Calculated properties

r2SCAN run on Mo-Ir-Rh compound Mo2Ir3Rh3 in P-6m2, hexagonal, Cu_Ir defect, sublattice concentration 1/9 finished: a = 5.461 Å, c = 4.362 Å, average bond length at the dopant site (12 nearest neighbors) = 2.707 Å, change in average atomic volume = -0.546 %
r2SCAN run on Rh-Pt-Al compound Rh3PtAl4 in P4/mmm, tetragonal finished: a = 2.938 Å, c = 12.54 Å